| formula | space group | system | theory | result |
|---|---|---|---|---|
| orthorhombic CuY₂KS₄ | #63 | temperature: 300, bands: hse06, carriers: holes, doping: 19 | perturbation theory (r2SCAN) | optical dielectric constant (AMSET input) 5.8 |
| Ca2GeO4 | Pnma | - | perturbation theory (r2SCAN) | optical dielectric constant (AMSET input) 3.0 |
| Y2CI2 | P-3m1 | temperature: 300, bands: hse06, carriers: electrons, doping: 19 | perturbation theory (r2SCAN) | optical dielectric constant (AMSET input) 7.7 |
| pyrite-type magnesium ditelluride | #205 | - | r²SCAN | optical dielectric constant (AMSET input) 8.7; deformation potential constant for holes 1.4 eV; maximum p-type thermoelectric figure of merit at 300 K (assumed κL) 1.10; second-best-axis μp at 300 K computed with AMSET 53 cm2/V·s; relative contribution of polar optical phonons to hole scattering in the pure crystal at 300 K 94 %; AMSET electrical conductivity at 300 K for a hole concentration of 10¹⁹ cm⁻³ 83 S/cm |
| 1T-tin diselenide | - | - | perturbation theory (r2SCAN) | optical dielectric constant (AMSET input) 9.2 |
| orthorhombic AgNa₂Sb | #63 | - | r²SCAN | optical dielectric constant (AMSET input) 10.4 |
| gamma-P3N5 | Imm2 | - | perturbation theory (r2SCAN) | optical dielectric constant (AMSET input) 4.8 |
| hexagonal NbHS₂ | #194 | temperature: 300, bands: hse06, carriers: holes, doping: 19 | perturbation theory (r2SCAN) | optical dielectric constant (AMSET input) 9.2 |
| trigonal CdMgBaAs₂ | #156 | temperature: 300, bands: hse06, carriers: electrons, doping: 19 | perturbation theory (r2SCAN) | optical dielectric constant (AMSET input) 9.5 |
| SrH2 | P63/mmc | - | r²SCAN | optical dielectric constant (AMSET input) 4.3; deformation potential constant for holes 1.2 eV; maximum p-type thermoelectric figure of merit at 300 K (assumed κL) 0.50; second-best-axis μp at 300 K computed with AMSET 876 cm2/V·s; relative contribution of polar optical phonons to hole scattering in the pure crystal at 300 K 95 %; AMSET electrical conductivity at 300 K for a hole concentration of 10¹⁹ cm⁻³ 409 S/cm |
| orthorhombic Al₄O₉B₂ | #36 | temperature: 300, bands: hse06, carriers: holes, doping: 19 | perturbation theory (r2SCAN) | optical dielectric constant (AMSET input) 2.6 |
| rhombohedral ordered Sn₀.₅Ge₀.₅Te | #160 | temperature: 600, bands: hse06, carriers: holes, doping: 19 | perturbation theory (r2SCAN) | optical dielectric constant (AMSET input) 40.0 |